Task: estimate the DFT (r2SCAN) result for LaAuSi in Pmmm.
Answer: net magnetization 0.00 μB/atom

Task: estimate the DFT (r2SCAN) result for LuS$_3$Sc in Pnma, No. 62.
Answer: K$_0$ 81 GPa

Task: estimate the r²SCAN+U+rVV10 fit to orders, Monte Carlo result for Cl$_4$CrK$_2$ in Cmce, No. 64.
Answer: Curie temperature from energy mapping 160 K

Task: estimate the DFT (PBE) result for Al$_2$CoLi in P4/mmm, No. 123.
Answer: enthalpy of formation -0.36 eV/atom

Task: estimate the DFT (r2SCAN) result for B$_4$CO$_4$ in Cc, No. 9.
Answer: K$_0$ 267 GPa

Q: What does r²SCAN+rVV10 give for Cs$_2$NiPt$_2$Se$_4$ in Fmmm, No. 69?
A: The ρ is 6.80 g/cc, the formation energy ΔE$_{cp}$ relative to the most competing phases is -1 meV atom⁻¹ and the cohesive energy E$_c$ is 4.08 eV/atom.

Q: What does DFT (r2SCAN) give for AlB2-type CrB2 in P6/mmm?
A: The net magnetization is 0.00 μB/atom.

Q: What does DFT (PBE) give for Ba$_2$CrF$_6$Mo in I4/mmm, No. 139?
A: The atomic volume is 19.1 Å^3/atom.

Q: What does DFT (r2SCAN) give for BCa$_2$IN$_2$ in C2/m, No. 12?
A: The atomic volume is 22.1 Å^3/atom.

Task: estimate the DFT (r2SCAN) result for CuNiSc$_3$Si in P2$_1$/m, No. 11.
Answer: atomic volume 17.5 Å^3/atom

Q: What does DFT (r2SCAN) give for Cu$_2$FeMnS$_4$ in I$\bar{4}$2m, No. 121?
A: The maximum magnetic moment on an individual atom is 4.02 Bohr magnetons, the volume magnetization μ$_{0M}$ is 0.08 T, the abs(P(E$_F$)) is 38 % and the energy of the lowest non-ferromagnetic order relative to the ferromagnetic state is -155.1 meV per magnetic atom.

Q: What does DFT (r2SCAN) give for BeNi$_4$Si in P4/mmm, No. 123?
A: The net magnetization is 0.00 μB/atom.

Q: What does r²SCAN+rVV10 give for CdKLiS$_2$ in R3m, No. 160?
A: The net magnetization is 0.00 μB/atom.

Q: What does DFT (r2SCAN) give for Ba$_2$CuO$_4$ in I4/mmm, No. 139?
A: The atomic volume is 14.8 Å^3/atom.

Q: What does r²SCAN+U give for Ba$_2$FeNdO$_5$ in P2$_1$/m, No. 11 (remark: 4f moments left out)?
A: The net magnetization is 0.00 μB/atom.

Task: estimate the DFT (r2SCAN) result for Y3NiSi3 in Imm2.
Answer: net magnetization 0.11 μB/atom

Task: estimate the r²SCAN+U result for K2CoVO4(OH) in P21.
Answer: calculated lowest direct bandgap 3.42 eV

Q: What does DFT (PBE) give for BeCMg in F$\bar{4}$3m, No. 216?
A: The net magnetization is 0.00 μB/atom.

Task: estimate the DFT (PBE) result for ScCrCo6C in F-43m.
Answer: ρ 7.80 g/cc, formation energy ΔE$_{cp}$ relative to the most competing phases 66 meV atom⁻¹, cohesive energy E$_c$ 5.23 eV/atom and density of states at the Fermi energy 0.69 per eV per atom

Q: What does r²SCAN+U give for Cr$_2$Na$_2$O$_6$Ti in Cm, No. 8?
A: The net magnetization is 0.00 μB/atom.

Q: What does DFT (r2SCAN) give for Al$_5$In$_2$P$_7$ in P3, No. 143?
A: The net magnetization is 0.00 μB/atom.

Q: What does r²SCAN+U give for Li2CrO3 in R3m?
A: The atomic volume is 8.4 Å^3/atom.

Task: estimate the optB86b-vdW result for PtSc$_4$Te$_5$ in C2/m, No. 12.
Answer: ρ 6.08 g/cc, formation energy ΔE$_{cp}$ relative to the most competing phases 214 meV atom⁻¹ and density of states at the Fermi energy 0.36 per eV per atom

Task: estimate the the RPA on formation and cohesion (on PBE's orbitals) result for RhH2 in Fm-3m.
Answer: formation energy from exact exchange plus RPA correlation (EXX+RPA) 0.14 eV/atom and cohesive energy E$_{coh}$ from ACFDT-RPA 3.24 eV/atom

Task: estimate the r²SCAN+U result for KMnO₆Se₂ in P1̄, no. 2.
Answer: net magnetization 0.40 μB/atom

Task: estimate the DFT (r2SCAN) result for B$_6$O$_{23}$Si$_7$ in Ima2, No. 46.
Answer: formation energy ΔE$_{cp}$ relative to the most competing phases 40 meV atom⁻¹

Task: estimate the DFT (r2SCAN) result for AcAuSb in P63/mmc.
Answer: atomic volume 29.3 Å^3/atom

Q: What does DFT (r2SCAN) give for PRhSe in Pca2$_1$, No. 29?
A: The net magnetization is 0.00 μB/atom.

Q: What does hybrid DFT (HSE06) give for Ba$_2$NiSi$_2$ in Cmcm, No. 63?
A: The calculated lowest direct bandgap is 0.36 eV.

Task: estimate the r²SCAN+rVV10 result for IrRh$_2$Zn$_5$ in Pnma, No. 62.
Answer: ρ 11.28 g/cc, formation energy ΔE$_{cp}$ relative to the most competing phases 24 meV atom⁻¹, cohesive energy E$_c$ 3.82 eV/atom and density of states at the Fermi energy 0.28 per eV per atom

Task: estimate the DFT (r2SCAN) result for Pb$_2$Zr in P6$_2$22, No. 180.
Answer: atomic volume 25.0 Å^3/atom

Q: What does DFT (r2SCAN) give for Al$_2$FeZr$_6$ in P$\bar{6}$2m, No. 189?
A: The enthalpy of formation is -0.27 eV/atom.